Simulation summary

crystal & symmetry & case & method & remark & result \\
\hline
wurtzite GaN & P6$_{3}$mc & vacancy–B complex (V$_\text{N}$–B$_\text{Ga}$), ground-state structure at each charge state q & HSE06 & not checked against measurements & lowest principal value of the elastic dipole (positive if it expands the crystal) (charge +3, Fermi level at the valence band top) -8.0 eV; middle principal value of the elastic dipole (positive if it expands the crystal) (charge +3, Fermi level at the valence band top) 0.8 eV; highest principal value of the elastic dipole (positive if it expands the crystal) (charge +3, Fermi level at the valence band top) 10.7 eV \\
beta-Si$_{3}$N$_{4}$ & - & Si-site vacancy (V$_\text{Si}$), ground-state structure at each charge state q & DD-r2SCAN & the supercell may bias an open shell's anisotropy; not checked against measurements & lowest principal value of the elastic dipole (positive if it expands the crystal) (charge -1, Fermi level at the valence band top) -10.6 eV; middle principal value of the elastic dipole (positive if it expands the crystal) (charge -1, Fermi level at the valence band top) 0.7 eV; highest principal value of the elastic dipole (positive if it expands the crystal) (charge -1, Fermi level at the valence band top) 3.6 eV \\
monoclinic ZrO$_{2}$ & P2$_{1}$/c & interstitial Ge atom (Ge$_\text{i}$), in the lowest-energy configuration along its migration path & HSE06 & a rival form or path lies close; not checked against measurements & lowest principal value of the elastic dipole (positive if it expands the crystal) (charge +4, Fermi level at the valence band top) 4.0 eV; middle principal value of the elastic dipole (positive if it expands the crystal) (charge +4, Fermi level at the valence band top) 19.5 eV; highest principal value of the elastic dipole (positive if it expands the crystal) (charge +4, Fermi level at the valence band top) 26.8 eV \\
zincblende Si$_{0.5}$Ge$_{0.5}$ & - & P–P complex (P$_\text{Si}$–P$_\text{Ge}$), alloy with ordered site occupancies, energetically preferred defect structure taken separately for each charge & r²SCAN & not checked against measurements & lowest principal value of the elastic dipole (positive if it expands the crystal) (charge 0) -7.0 eV; middle principal value of the elastic dipole (positive if it expands the crystal) (charge 0) -7.0 eV; highest principal value of the elastic dipole (positive if it expands the crystal) (charge 0) 11.6 eV \\